DFT results

[r2SCAN+rVV10] AuNbO2Br4 (space group P42/mmc): heat of formation = -0.9 eV per atom
[HSE06] ScBr2F (space group Immm): calculated smallest direct band-gap energy Eg,dir = 4.23 eV
[r2SCAN] L10 ZnPt, species: O2: energy released on O2 uptake = 4.21 eV per molecule, first-step O2 uptake by mass = 4.1 %
[an optimally tuned hybrid with spin-orbit coupling] trigonal Tc2CdO7S (space group P3m1): calculated energy band gap = 4.5 eV
[r2SCAN+rVV10] monoclinic La6Ge2I5Br2 (space group C2/m): volume = 37 Å3/atom
[r2SCAN] RbTl3Br4 (space group Pm-3m): heat of formation = -1.2 eV per atom
[HSE06] NaSrSCl (space group P4/mmm): calculated energy band gap = 4.0 eV
[r2SCAN] PrPdSi3 (space group I4mm): heat of formation = -0.7 eV per atom